{"formula": "Fe3Co4Si", "sg": "I4/mmm", "case": "(101) facet, top layer Fe, then Co, Fe, Co and Fe", "xc": "r²SCAN", "work function Φ [eV]": 4.28}
{"formula": "Hf2Co12P7", "sg": "P-6", "case": "(10-10) facet, top layer Co, then P, Co and Co", "xc": "r²SCAN", "work function Φ [eV]": 4.75}
{"formula": "CaFe2Si2", "sg": "I4/mmm", "case": "(101) surface, ending in Ca over Fe", "xc": "r²SCAN", "work function Φ [eV]": 2.31}
{"formula": "YMnRuGe2", "sg": "I-4m2", "case": "(103) facet, top layer a half-occupied layer of Mn, then Ge", "xc": "r²SCAN", "work function Φ [eV]": 3.94}
{"formula": "PrNi4B", "sg": "P6/mmm", "case": "(10-11) surface, ending in half a plane of Pr over Ni", "xc": "r²SCAN", "work function Φ [eV]": 3.47}
{"formula": "CaZn5", "sg": "P6/mmm", "case": "(10-11) surface, ending in Zn over Zn and Zn", "xc": "r²SCAN", "work function Φ [eV]": 4.26}
{"formula": "ZrCuGe", "sg": "Pnma", "case": "(001) facet, top layer Cu, then Ge", "xc": "r²SCAN", "work function Φ [eV]": 4.51}
{"formula": "RhSbO4", "sg": "I41md", "case": "(101) facet, top layer a half-occupied layer of Sb, then O", "xc": "r²SCAN", "work function Φ [eV]": 5.13}
{"formula": "Ti6Si2B", "sg": "P-62m", "case": "(11-20) facet, top layer 2 Ti, then Si2B", "xc": "r²SCAN", "work function Φ [eV]": 3.72}
{"formula": "SrAg2InGe", "sg": "Imm2", "case": "(011) facet, top layer Ag, then Ag and Ge", "xc": "r²SCAN", "work function Φ [eV]": 4.01}
{"formula": "DyPtP", "sg": "P-6m2", "case": "(10-11) facet, top layer Pt, then Dy", "xc": "r²SCAN", "work function Φ [eV]": 3.80}
{"formula": "LaPd5", "sg": "P6/mmm", "case": "(0001) facet, top layer 3 Pd, then LaPd2", "xc": "r²SCAN", "work function Φ [eV]": 5.02}